DFT results

crystal & symmetry & system & method & remark & result \\
\hline
Si$_3$Sb$_4$ & P6$_3$/m, #176 & - & PBEsol & - & lowest optical phonon at the zone centre (negative if imaginary) -95.64 cm⁻¹ \\
Sn$_2$PbSi & P$\bar{6}$m2, #187 & uniaxial [0001] strain of -2% & HSE06 & without LO-TO splitting & highest zone-center phonon frequency 427 cm⁻¹ \\